compound; system; method; remark; result
amorphous Ga-Zn-O with Ga:Zn = 1:2; "O atom (of a hydroxyl; neighbours Zn at 1.91 Å (which has 4 O), Zn at 1.96 Å (4 O); H at 0.984 Å; 0.98 Å from the defect) at interstitial H (charge +1; as a hydroxyl; nearest metals Zn at 2.3 Å, Zn at 2.4 Å, Ga at 2.5 Å, Zn at 2.8 Å and Zn at 3.0 Å)"; r²SCAN; "such values missed their lab check; a learned potential made the glass"; "C_Q(¹⁷O) 6.89 MHz; ηQ 0.35"
amorphous In-Zn-O with In:Zn = 1:1; O atom (bonded to 2 In and 2 Zn at 1.97 to 2.27 Å), non-defective cell, melt-quench realization 6; r²SCAN; "such values missed their lab check; a learned potential made the glass"; "C_Q(¹⁷O) 3.88 MHz; ηQ 0.76"
amorphous 1:4:1 indium-gallium-zinc oxide; O atom (bonded to 3 Ga at 1.83 to 1.94 Å), non-defective cell, melt-quench realization 6; HSE06 on r²SCAN geometries; "such values missed their lab check; a learned potential made the glass"; C_Q(¹⁷O) 5.89 MHz
amorphous Ga-Zn-O with Ga:Zn = 1:5; O atom (bonded to 4 Zn at 1.94 to 2.09 Å), non-defective cell, melt-quench realization 3; r²SCAN; "such values missed their lab check; a learned potential made the glass"; "C_Q(¹⁷O) -2.58 MHz; ηQ 0.59"
amorphous In-Ga-O with In:Ga = 2:1; "O atom (bonded to 2 In and 2 Ga; 3.78 Å from the defect) at an O vacancy holding two H (charge 0; as two H on metals; the missing O was bonded to 4 In; nearest metals In at 2.2 Å, In at 2.2 Å, In at 2.3 Å, In at 2.4 Å and Ga at 3.7 Å)"; LAK on r²SCAN geometries; "such values missed their lab check; a learned potential made the glass"; C_Q(¹⁷O) 3.33 MHz
amorphous In-Zn-O with In:Zn = 5:1; "O atom (bonded to 4 In; 3.06 Å from the defect) at an O vacancy holding one H (charge -1; as H on metal; the missing O was bonded to 4 In; nearest metals In at 1.9 Å, In at 2.0 Å, In at 2.3 Å, In at 2.9 Å and Zn at 3.7 Å)"; HSE06 on r²SCAN geometries; "such values missed their lab check; a learned potential made the glass; it may ionize in a larger cell; metals trap two of the electrons, and in HSE06 such forms are almost never as stable as charge +1"; C_Q(¹⁷O) 2.54 MHz
amorphous 3:2:1 indium-gallium-zinc oxide; "O atom (bonded to 2 In and 2 Zn; 3.38 Å from the defect) at interstitial H (charge -1; as H on metal; nearest metals Ga at 1.6 Å, Ga at 2.9 Å, In at 3.0 Å, Zn at 3.5 Å and Ga at 3.5 Å)"; r²SCAN; "such values missed their lab check; a learned potential made the glass; usually not the lowest form at this charge"; "C_Q(¹⁷O) 2.81 MHz; ηQ 0.45"
In₂O₃ (amorphous); O atom (bonded to 4 In at 2.13 to 2.23 Å), non-defective cell, melt-quench realization 6; r²SCAN; "such values missed their lab check; a learned potential made the glass"; "C_Q(¹⁷O) -1.98 MHz; ηQ 0.59"